Simulation summary

GeSiB2As4O13 [P21] by HSE06 hybrid DFT -> computed E_g 5.81 eV
α-germanium(II) sulfide by HSE06 hybrid DFT -> computed E_g 0.50 eV [observed: band gap = 1.65 eV]
molybdic anhydride (MoO3) [P-62m] by HSE06 hybrid DFT -> computed E_g 3.15 eV [observed: MoO3 (Pnma): band gap = 2.9 eV (direct)]
stannic pyrophosphate (SnP2O7) [P63/m] by G0W0 with spin-orbit coupling -> computed E_g 8.01 eV